Task: estimate the r2SCAN on r2SCAN+rVV10 geometries result for a surface Hf atom (bonded to 3 O, 4 F and H; 2.2 Å below the adsorbate-free surface's top heavy atom) beside intact adsorbed trisilylamine on fluorinated m-HfO2(-111) slab with 18.3 F atoms per nm² of surface (at a coverage of 0.76/nm²) (remark: the surface is metastable, as it has a lower form; a bond of the surface opens; less sure, as electrons probably drifted into a level that the hole pulls down).
Answer: Bader charge of Hf (with the core hole, counting its charge) 2.79 e